Calculated properties

sodium tetrathioarsenate (No. 217) | r²SCAN+rVV10 | shear modulus 7 GPa | Young's modulus 19 GPa
CdGa4Sb4Se (No. 160) | r²SCAN+rVV10 | shear modulus 30 GPa | Young's modulus 76 GPa
Sr2TeF2 (I4/mmm) | r²SCAN+rVV10 | shear modulus 28 GPa | Young's modulus 72 GPa
ordered AuBr0.5Cl1.5 (No. 2) | r²SCAN+rVV10 | shear modulus 6 GPa | Young's modulus 15 GPa